Computed values

- Hg<sub>4</sub>S<sub>6</sub>Si (space group Cc): r²SCAN net magnetic moment μ 0.00 μB/atom
- double perovskite La<sub>2</sub>LiMoO<sub>6</sub>, u: 7.0, double counting: following, bands: pbesol, kelvin: 600: PBEsol+DMFT at 600 K with U = 7 eV, paramagnetic energy gap from paramagnetic DMFT 0.0 eV, largest PM-state long-lived site magnetic moment along one axis calculated with DMFT 0.86 μ_B, max. local √⟨m_z²⟩ (DMFT) 1.62 μ_B
- AlCu<sub>2</sub>InS<sub>3</sub>Se (space group P1): r²SCAN incompressibility 76 GPa
- pyrite-type platinum dibismuthide: r²SCAN calculated density 13.13 g/cm³, energy above the convex hull of competing phases 13 meV per atom, cohesive energy (E<sub>coh</sub>) 3.68 eV/atom, density of states at the Fermi level 0.28 per eV per atom; vs experiment: density 13.526 g/cm³ (pyrite, 298 K)
- F<sub>6</sub>Mg<sub>2</sub>Mn (space group P4<sub>2</sub>/mnm): r²SCAN+U volume 11.6 A^3/atom
- Ga<sub>3</sub>K<sub>2</sub> (space group I4/mmm), (102)-oriented surface: r²SCAN (remark: perhaps lowered by a distortion) specific surface energy 0.41 J/m2
- AgAlCd<sub>2</sub>Te<sub>4</sub> (space group I-42m): AFQMC on cohesion (with the RPA's size correction) atomisation energy per atom calculated with AFQMC 2.77 eV/atom, fraction of the cohesive energy due to electron correlation 44 %
- Mn<sub>3</sub>P (space group I-4), (100)-oriented surface: r²SCAN specific surface energy 1.47 J/m2
- L21 Co<sub>2</sub>SiV: PBEsol+DMFT at 600 K with a fixed double counting, paramagnetic energy gap from paramagnetic DMFT 0.0 eV, DMFT mass enhancement 1/Z 1.87, γ per formula unit (DMFT) 39.5 mJ/(mol K²), max. local √⟨m_z²⟩ (DMFT) 1.84 μ_B, largest PM-state long-lived site magnetic moment along one axis calculated with DMFT 0.55 μ_B
- As<sub>2</sub>BaNi<sub>2</sub>O<sub>8</sub> (space group R-3), (0001)-oriented surface: r²SCAN+U specific surface energy 0.60 J/m2
- CrFeMgO<sub>4</sub> (space group Imma): HSE06 E<sub>f</sub> -2.30 eV/atom
- LiO<sub>2</sub>Ta (space group P6<sub>3</sub>/mmc), (0001)-oriented surface: r²SCAN (remark: may be polar) specific surface energy 2.17 J/m2
- Na<sub>3</sub>O<sub>4</sub>Zn<sub>2</sub> (space group Pnnm): the RPA on the volume (on r²SCAN's orbitals) volume in the random-phase approximation 12.64 A^3/atom
- CoRh<sub>2</sub>Sn (space group I4/mmm), (213)-oriented surface: r²SCAN work function Φ 4.45 eV
- Ni<sub>5</sub>O<sub>8</sub> (space group R-3m): HSE06 net magnetic moment μ 0.00 μB/atom
- Ga<sub>2</sub>SiTe (space group I-42d): HSEsol calculated band-gap energy 1.33 eV